Computed values

The reaction O-H* + Ru(EtCp)2 → O-Ru(EtCp)* + EtCpH (Ru(EtCp)2 = bis(ethylcyclopentadienyl)ruthenium) at a full inhibitor layer of butylphosphonic acid (bound by BuPO3H2 + OH* → PC4H10O3* + H2O; 5.4 per nm²) on amorphous Al2O3 with 7.2 OH per 100 Å² of surface (1.11 nm² supercell, gas pressure 10 Pa) was studied in transition-state theory on rev-vdW-DF2//r2SCAN+rVV10 (remark: not checked against measurements; from a constrained structure, not a true saddle; one patch of a glass that a learned potential made; the reference layer relaxed to a lower form; the slab has a lower form; with estimated vibrations), where its log10 k_fwd (k_fwd in s⁻¹, adsorbed reactant) at 250 °C equals -110.5. The reaction Hf(OiPr)4 → Hf(OiPr)3* + OiPr* (Hf(OiPr)4 = tetraisopropoxohafnium) at a full inhibitor layer of bis(dimethylamino)dimethylsilane (bound by SiMe2(NMe2)2 → SiC4H12N* + C2H6N*; 1.3 per nm²) on clean tungsten (110) surface (1.48 nm² supercell, gas pressure 10 Pa) was studied in transition-state theory on optB88-vdW//r2SCAN+rVV10 (remark: not checked against measurements; from a constrained structure, not a true saddle; the inhibitors move aside, over an unknown barrier; with estimated vibrations), where its log10 k_fwd (k_fwd in s⁻¹, adsorbed reactant) at 250 °C equals -13.8. Within transition-state theory on rev-vdW-DF2//r2SCAN+rVV10, the reaction Ru(tmm)(CO)3 → Ru(tmm)(CO)2* + CO (Ru(tmm)(CO)3 = tricarbonyl(trimethylenemethane)ruthenium) at a full inhibitor layer of pyridine (bound by pyridine + H* → C5H6N*; 1.4 per nm²), less one molecule per cell, on amorphous TiO2 with 4.1 OH per 100 Å² of surface (1.46 nm² supercell, gas pressure 10 Pa) (remark: not checked against measurements; an unconfirmed saddle; one patch of a glass that a learned potential made; with estimated vibrations) is found to have a log10 k_fwd (k_fwd in s⁻¹, adsorbed reactant) at 250 °C of -3.7. The reaction N-H* + Ru(EtCp)(dmpd) → N-Ru(dmpd)* + EtCpH (Ru(EtCp)(dmpd) = (2,4-dimethylpentadienyl)(ethylcyclopentadienyl)ruthenium) on a-Si3N4 with an areal density of 4.3 per nm² for NH2 and 4.3 per nm² for NH (1.16 nm² supercell, gas pressure 10 Pa) was studied in transition-state theory on HSE06-D3(BJ)//r2SCAN+rVV10 (remark: r2SCAN+rVV10 missed its lab check on sticking probabilities; crowded by its periodic images; its edge-sharing tetrahedra may be unusually reactive; one patch of a glass that a learned potential made; the slab has a lower form; with estimated vibrations), where its log10 k_fwd (k_fwd in s⁻¹, adsorbed reactant) at 250 °C equals -9.1. Within transition-state theory on rev-vdW-DF2//r2SCAN+rVV10, the reaction benzotriazole → C6H4N3* + H* (by C-H scission) on clean ruthenium (0001) surface (1.01 nm² supercell, gas pressure 10 Pa) (remark: this method missed its lab check on sticking probabilities; with estimated vibrations) is found to have a log10 k_fwd (k_fwd in s⁻¹, adsorbed reactant) at 250 °C of 5.2. Within transition-state theory on optB88-vdW//r2SCAN+rVV10, the reaction O-H* + HfCp(NMe2)3 → O-Hf(C5H5)(NMe2)2* + HNMe2 (HfCp(NMe2)3 = (cyclopentadienyl)tris(dimethylamido)hafnium) at a full inhibitor layer of methanesulfonic acid (bound by MeSO3H + OH* → CH3SO3* + H2O; 3.4 per nm²) on amorphous SiO2 with 4.1 OH per 100 Å² of surface (1.45 nm² supercell, gas pressure 10 Pa) (remark: not checked against measurements; from a constrained structure, not a true saddle; one patch of a glass that a learned potential made; the slab has a lower form; with estimated vibrations) is found to have a log10 k_fwd (k_fwd in s⁻¹, adsorbed reactant) at 250 °C of -11.7. The reaction [C4H9S]* + HfCp2Cl2 → Cl* + [C4H9S]Hf(C5H5)2Cl (HfCp2Cl2 = dichlorobis(cyclopentadienyl)hafnium) at a full inhibitor layer of butanethiol (bound by BuSH + OH* → C4H9S* + H2O; 3.3 per nm²), less one molecule per cell, on amorphous HfO2 with 6.7 OH per nm² (1.19 nm² cell, gas at 10 Pa) was studied in transition-state theory on ωB97M-V//r2SCAN+rVV10 (remark: not checked against measurements; from a constrained structure, not a true saddle; one patch of a glass that a learned potential made; the constraint may raise the top; the products lie above the transition state; with estimated vibrations), where its log10 k_fwd (k_fwd in s⁻¹, adsorbed reactant) at 250 °C equals 5.7. Within transition-state theory on rev-vdW-DF2//r2SCAN+rVV10, the reaction MoOF4 → MoF4* + O* at a full inhibitor layer of aniline (bound by aniline → C6H6N* + ½ H2; 2.6 per nm²) on clean molybdenum (110) surface (1.54 nm² supercell, gas pressure 10 Pa) (remark: not checked against measurements; an unconfirmed saddle; each molecule is taken to wait as the bound ion; its electronic state is in doubt; the adsorbed precursor is ionized, so this holds only at about one per cell; with estimated vibrations) is found to have a log10 k_fwd (k_fwd in s⁻¹, adsorbed reactant) at 400 °C of 2.5. The reaction [C6H5S]* + Ru(tmm)(CO)3 → [C6H5S]Ru(tmm)(CO)2* + CO (Ru(tmm)(CO)3 = tricarbonyl(trimethylenemethane)ruthenium) at a full inhibitor layer of benzenethiol (bound by PhSH → C6H5S* + ½ H2; 5.4 per nm²), less one molecule per cell, on bare Cu(111) (1.48 nm² cell, gas at 10 Pa) was studied in transition-state theory on optB88-vdW//r2SCAN+rVV10 (remark: not checked against measurements; a lower path may exist; from a constrained structure, not a true saddle; with estimated vibrations), where its log10 k_fwd (k_fwd in s⁻¹, adsorbed reactant) at 250 °C equals -32.3. Within transition-state theory on rev-vdW-DF2//r2SCAN+rVV10, the reaction [C2H3O2]* + MoCl5 → Cl* + [C2H3O2]MoCl4* at a full inhibitor layer of acetic acid (bound by AcOH + OH* → C2H3O2* + H2O; 5.6 per nm²), less one molecule per cell, on Cu2O(100) surface bearing 5.6 bridging OH groups per nm², representing the native oxide of copper (1.43 nm² supercell, gas pressure 10 Pa) (remark: not checked against measurements; from a constrained structure, not a true saddle; the constraint may raise the top; with estimated vibrations) is found to have a log10 k_fwd (k_fwd in s⁻¹, adsorbed reactant) at 400 °C of 9.5. Within transition-state theory on rev-vdW-DF2//r2SCAN+rVV10, the reaction Hf(NMe2)4 → Hf(NMe2)3* + NMe2* (Hf(NMe2)4 = tetrakis(dimethylamido)hafnium) at a full inhibitor layer of butanethiol (bound by BuSH + OH* → C4H9S* + H2O; 4.1 per nm²), less one molecule per cell, on amorphous MoO3, OH coverage 4.1 nm⁻² (native MoOx model) (1.46 nm² supercell, gas pressure 10 Pa) (remark: not checked against measurements; from a constrained structure, not a true saddle; one patch of a glass that a learned potential made; with estimated vibrations) is found to have a log10 k_fwd (k_fwd in s⁻¹, adsorbed reactant) at 250 °C of 3.7.